Computed values

1. orthorhombic Se in Pmma, (001) biaxial strain, ε = -3%: r2SCAN+D4 calculated band gap E_g 0.00 eV [lab value: unstrained Se (gray, helical chains, P3121): band gap 1.84 eV]
2. tetragonal TaK₃O₈ in I4̄2m: PBEsol calculated minimum vertical band gap 3.377 eV
3. orthorhombic SnGe₂SiO₈ in Imm2, P = 8 GPa: r2SCAN electron band mass 0.30 m0
4. monoclinic Mg₂GeSiN₄ in Pc: PBEsol m_h* (harmonic average over directions) 1.648 m0
5. tetragonal ZrHgO₂Se in P4/mmm: PBE (remark: doubtful: it includes the strain energy of another functional's geometry) heat of formation -1.65 eV/atom
6. hexagonal MnLiNBr in P6̄m2, P = 4 GPa: PBE+D3(BJ) magnetic moment 0.63 μB/atom
7. rhombohedral Sn₅Ge₄C in R3m: GFN1-xTB (tight binding) arithmetic mean of the Voigt and Reuss shear moduli 15.14 GPa, E_Hill 42.27 GPa, elastic stiffness constant C11 79.82 GPa, elastic stiffness constant C12 58.50 GPa, elastic stiffness constant C13 54.01 GPa, elastic stiffness constant C33 127.1 GPa
8. hexagonal ordered W₀.₅Mo₀.₅N in P6₃/mmc, (0001) biaxial strain, ε = -1.5%: PET-OMat-S (machine-learned potential) lowest zone-center optical phonon frequency (negative if imaginary) 77.84 1/cm
9. monoclinic Cu₂K₂Cl₃Br₃ in Cm: LDA volume per atom 22.6 A^3/atom
10. hexagonal GaAlBaO₃Cl₂ in P6̄2c: PBEsol density 4.455 g/cm3, mean nearest-neighbour (NN) spacing 2.126 Å, lattice parameter a 5.481 Å, lattice constant c 10.11 Å, average Cl-site bond length (2 nearest neighbors) 2.529 Å
11. tetragonal HgCd₂SeTe₂ in I4̄m2: PET-OMAD-S (machine-learned potential) elastic stiffness constant C44 18.40 GPa, Poisson's ratio from the Hill-averaged bulk and shear moduli 0.370, isotropic aggregate V_P 3.024 km/s, v_t (polycrystal) 1.375 km/s, θ_D from the mean sound velocity 145.0 K
12. WSiC2 in P3m1, at 16 GPa: PBEsol DOS within ~0.4 eV of E_F 0.317 states/eV per atom